We ran vdW-DF3-opt2 on orthorhombic ordered K0.5Li0.5CuBr2 in #23 and found that its cell volume per atom is 26 Å³/atom.

We ran r²SCAN on hexagonal LaTlSe2 in #194 and found that its wavenumber of the lowest-lying optical phonon at the Brillouin zone centre (negative if imaginary) is 32.16 cm^-1, its mean κ_lat (T = 300 K) is 1.150 W m-1 K-1, its lattice thermal conductivity perpendicular to the c axis at 300 K is 1.355 W m-1 K-1, its phonon thermal conductivity along the c-axis at 300 K is 0.740 W m-1 K-1 and its lattice thermal conductivity (κ_xx + κ_yy + κ_zz)/3 at 300 K with one isotope per element is 1.158 W m-1 K-1.

We ran EAM (force field) on D019 titanium trialuminide and found that its ω_max(Γ) of the simulation cell is 288.1 cm^-1.

We ran r²SCAN on rhombohedral NaAgF2 in #166 and found that its E_form is -2.0 eV/atom.

When TaMnS4 in P2/m is calculated with r2SCAN+rVV10, the cell volume per atom is 20 Å³/atom.

We ran PBEsol on cubic ordered Cd0.25Zn0.75O in #215 and found that its incompressibility is 134 GPa.

When Ti2Au in I4/mcm is calculated with HSE06, the calculated E_g is 0.0 eV.

We ran r2SCAN+D3(BJ) on trigonal TiSn3SSe7 in #156 and found that its reciprocal of the direction-averaged inverse hole effective mass is 0.189 m0.

When trigonal ordered WSe1.5Te0.5 in #156 (ε_biax = -1.5% in the (0001) plane) is calculated with r2SCAN+rVV10, the a-axis lattice constant is 3.306 angstrom, the cell parameter along the c axis is 13.51 angstrom, the ρ_calc is 9.507 g/cc, the nearest-neighbor distance averaged over all atoms is 2.557 angstrom, the shortest bond length from Te to its first coordination sphere is 2.698 angstrom and the longest center-to-vertex distance in the Te coordination polyhedron is 2.698 angstrom.

We ran PET-OMAD-S (machine-learned potential) on rhombohedral InGaZnO4 (IGZO) in #160 (at p = 5 GPa) and found that its mean κ_lat (T = 300 K) is 19.63 W m-1 K-1, its lattice thermal conductivity perpendicular to the c axis at 300 K is 24.00 W m-1 K-1, its phonon thermal conductivity along the c-axis at 300 K is 10.89 W m-1 K-1 and its lattice thermal conductivity (κ_xx + κ_yy + κ_zz)/3 at 300 K with one isotope per element is 20.16 W m-1 K-1.

We ran PET-OMat-S (machine-learned potential) on orthorhombic Ga2Al2N3Sb in #35 and found that its cell volume per atom is 15 Å³/atom.

When tetragonal ordered NaMgAs0.5Sb0.5 in #99 is calculated with r²SCAN, the E_form is -0.7 eV/atom.

When orthorhombic YMoN3 in #40 (ε_biax = +1.5% in the (010) plane) is calculated with r²SCAN, the cell volume per atom is 15 Å³/atom.

We ran HISS on cubic Nb3CrC4 in #221 (ε_biax = +2% in the (001) plane) and found that its calculated E_g is 0.0 eV.

We ran HSE06+D3(BJ) on tetragonal Hf3Te2 in #139 (ε_biax = -0.75% in the (001) plane) and found that its calculated E_g is 0.0 eV.

We ran r²SCAN on orthorhombic LuScB4 in #47 and found that its N(E) within ~0.4 eV of E_F is 0.267 states/eV per atom and its E_mix (ref. ScB2 and LuB2, both P6/mmm) is 7.862 meV atom⁻¹.

When orthorhombic CaAgGa2Si in #44 (at the lattice parameters of CaCuGa2Si) is calculated with r²SCAN, the λ_e-ph is 0.264 and the electronic mean free path ℓ at 300 K is 17.88 nm.

We ran PBEsol+DMFT on rhombohedral TiSiC2 in #160 (at p = 4.5 GPa) and found that its largest long-lived d-shell local moment in the paramagnetic state is 0.000 Bohr magnetons and its largest instantaneous d-shell magnetic moment is 1.466 Bohr magnetons.

When monoclinic YScIn2N4 in #10 is calculated with PBEsol on HSE06 bands + spin-orbit coupling (remark: doubtful), the isotropic average of the electron mobility at T = 300 K is 610.6 cm² V⁻¹ s⁻¹, the average in-plane electron mobility at 300 K (strain plane) is 598.9 cm² V⁻¹ s⁻¹, the electron mobility μ_⊥ (perpendicular to the strained plane, T = 300 K) is 633.8 cm² V⁻¹ s⁻¹, the μ_h (300 K, directional average) is 85.55 cm² V⁻¹ s⁻¹, the average hole drift mobility in the plane of strain at 300 K is 82.36 cm² V⁻¹ s⁻¹ and the μ_p normal to the strained plane at 300 K is 91.91 cm² V⁻¹ s⁻¹.

When orthorhombic LuNi4Sn in #65 is calculated with r²SCAN, the N(E) within ~0.2 eV of E_F is 0.726 states/eV per atom.

We ran HISS on tetragonal SrZn2SnGe in #107 and found that its wavenumber of the lowest-lying optical phonon at the Brillouin zone centre (negative if imaginary) is -63.21 cm^-1.

We ran r2SCAN+rVV10 on monoclinic ordered WReTe0.5S0.5Se3 in #6 and found that its mean interatomic distance between sulfur and its 3 nearest neighbouring atoms is 2.388 angstrom and its mean interatomic distance between tellurium and its 3 nearest neighbouring atoms is 2.700 angstrom.

When tetragonal ordered CdSe0.5Te0.5 in #122 (at p = 1 GPa) is calculated with HSE06, the calculated E_g is 1.5 eV.

When K2ThBr6 in P-31m is calculated with HSE06+D3(BJ), the incompressibility is 11 GPa.